compound	case	functional	remark	energy change of the surface reaction, each species adsorbed on its own [eV]
reaction Ru(dmbd)* + O* → Ru(CH3C(CH)C(CH2)CH3)* + OH* on Ru(10-11)	dmbd: 2,3-dimethylbutadiene	optB88-vdW//rev-vdW-DF2	this method puts whole depositions too far uphill	0.34